At the r2SCAN level, MgZn2O3 in R3m (gap: name the optimally tuned hybrid with spin–orbit coupling gap 4.298 direct_gap 4.298, wavelength: 222) shows an absorption coefficient at 222 nm of 16.87 per μm and a calculated Kane energy EP of the lowest direct interband transition of 3.09 eV.